Calculated properties

Q: What does r²SCAN on HSE06 geometries give for O on N's site next to Si on N's site in β-Si3N4 (space group P63/m) (charge -1, spin 1/2, on the N site with 3 Si at a mean 1.74 Å and the N site with 3 Si at a mean 1.74 Å, about C1 symmetry)?
A: The total net spin on nitrogen atoms is 0.20 electrons, the total net spin on oxygen atoms is 0.07 electrons and the total net spin on silicon atoms is 0.73 electrons.